First-principles data

PET-MAD-S 1.6 (machine-learned potential) gives the neutral In self-interstitial (In_i) in AgInSeTe (space group I2_12_12_1) (32-site supercell, all Δμ = 0 relative to the elemental phases) an E_form of 1.19 eV.
DFT-LDA predicts that a nanosheet of alpha-vanadium pentoxide (space group Pmmn) (thickness of 2 layers) has a conduction band minimum below the vacuum level of 7.25 eV. In the lab, V2O5 (Pmmn) shows an electron affinity of 6.46 eV.
DFT (PBEsol) gives NbW2Si6 (space group Fmmm) an average DOS within approximately ±0.2 eV of the Fermi level of 0.273 states/eV per atom.
DFT (PBEsol) gives Hf2CO(10-10) (space group R-3m) (film thickness 5.6 Å) a γ_surf of 2.78 J m-2.
GFN1-xTB (tight binding) predicts that a neutral vacancy (Va_W) in tungsten (32-site supercell, all Δμ = 0 relative to the elemental phases) has an E_form of 1.01 eV. In the lab, W (Im-3m) shows a vacancy formation energy of 4 eV (positron annihilation).
DFT-LDA gives a thin (111)-oriented layer of gold (thickness ≈ 12 Å, Pt substituted for the outermost Au) a work function φ of 6.18 eV.
RPBE predicts that In substituting for Ge (In_Ge) in cubic magnesium germanide (1-in-8 replacement) (remark: doubtful) has a net spin magnetisation per cell of 0.359 Bohr magnetons and a largest local spin magnetic moment μ_spin of 0.055 Bohr magnetons.
DFT (PBEsol) gives the (010) surface of MnP-type PdSi (space group Pnma) (6.9 Å film) a γ_surf of 1.61 J m-2.
PBE0@PBE gives MgZnO2(100) (space group Pmn2_1) (film thickness 8.3 Å) an IP of 7.62 eV.
DFT (PBE) predicts that RuNi(11-20) (space group R-3m) (film thickness 5.2 Å) has an average nearest-neighbor distance of 2.476 Å, a film thickness (nucleus to nucleus) of 3.613 Å and a smallest interatomic separation of 2.476 Å.
MACE-MPA-0+D3(BJ) (machine-learned potential) gives a nanosheet of W4MoS10 (space group Cm) (1-layer-thick film) a formation energy per atom of -0.87 eV/atom.
DFT (PBE) gives cadmium hafnate(001) (space group C2/m) (film thickness 14.1 Å) a theoretical electronic band gap of 2.55 eV.
DFT (PBEsol) predicts that Cs2ClBr(10-10) (space group R-3m) (film thickness 5.9 Å) has a conduction band minimum below the vacuum level of 1.43 eV.
DFT (PBEsol) predicts that In2AlGaO6 (space group Cm) has a ρ_calc of 6.175 g/cm³, an average nearest-neighbor distance of 1.927 Å, an a-axis length of 12.08 Å, a lattice parameter b of 3.168 Å, a lattice parameter c of 5.978 Å and an interaxial angle β in the conventional cell of 96.86 °.
r2SCAN meta-GGA gives ScGaO3 (space group R32) a c44 of 83.26 GPa, a highest zone-center phonon frequency of the computed cell of 664.5 cm⁻¹, a Hill-averaged Poisson ratio of 0.311, a speed of sound (longitudinal, polycrystalline) of 8.061 km/s, a transverse wave speed c_T in a polycrystalline solid of 4.218 km/s and a θ_D from elastic constants of 638.1 K.
HSE06 hybrid DFT predicts that a nanosheet of W2MoS3Se3 (space group Cm) (thickness of 2 layers) has a theoretical smallest valence-to-conduction band gap at the same k-point of 2.165 eV.